Computed values

compound & case & functional & remark & result \\
\hline
monoclinic HfO2 & Cd_Hf center, charge -1, spin 1/2, about C1 symmetry, nucleus: O with 3 Hf at 2.13 to 2.20 Å and 1 Cd at 2.35 Å, 2.67 Å from the atom with the most spin & r2SCAN on HSE06 geometries & this charge is never the stable one & nuclear quadrupole coupling constant of ¹⁷O -0.89 MHz; N↑ − N↓ in the atom's Voronoi cell 0.034 electrons \\
I-transfer step Al(CH3CH(CH2)CH3)3* + CuI* → Al(CH3CH(CH2)CH3)3I* + Cu* on Al/Cu-terminated η2-CuAl(001) (b < c < a axis setting) & - & harmonic transition-state theory on optB88-vdW//rev-vdW-DF2 & the same calculation in rev-vdW-DF2 missed its lab check on barriers; a pose with a barely broken bond is lower; only an estimate, as no saddle converged & log10 of the forward rate constant in s⁻¹ at 200 °C, per site at unit coverages 5.9; log10 of the forward rate constant in s⁻¹ at 300 °C, per site at unit coverages 6.9; log10 of the forward rate constant in s⁻¹ at 400 °C, per site at unit coverages 7.7 \\
GaSb & Mn_Ga center, charge state -1, 5 unpaired electrons, free-carrier scattering neglected, defect concentration 1 × 10²⁰ cm⁻³ & r2SCAN + T-matrix and Boltzmann transport & this method missed its lab check on dopants that give free carriers; the defect's scattering is probably a little low; leaves out scattering by the defect's spin or reorientation & average inverse relaxation time for phonon-defect scattering at 0.5 THz 0.082 ns⁻¹; average inverse relaxation time for phonon-defect scattering at 1 THz 2.4 ns⁻¹; average inverse relaxation time for phonon-defect scattering at 1.5 THz 35 ns⁻¹; average inverse relaxation time for phonon-defect scattering at 2 THz 29 ns⁻¹; average inverse relaxation time for phonon-defect scattering at 3 THz 2.8 ns⁻¹ \\
clean Pt(111) & C atom (in C2H5Al; bonded to 3 H and C) of reacted AlEt3 (split into C2H5Al (on Pt) and 2 × C2H5 (on Pt)), at a coverage of 0.94/nm² & r2SCAN ΔSCF on r2SCAN+rVV10 geometries & not checked against measurements; other products may be lower; a charge-transfer final state, so the main line may lie higher & core-level C 1s binding-energy shift (relative to C bonded to 3 H and C in gaseous AlEt3, after adding the adsorbate-free surface's work function) -0.23 eV; final-state (screening) part of the C 1s shift (relative to C bonded to 3 H and C in gaseous AlEt3, after adding the adsorbate-free surface's work function) -1.61 eV \\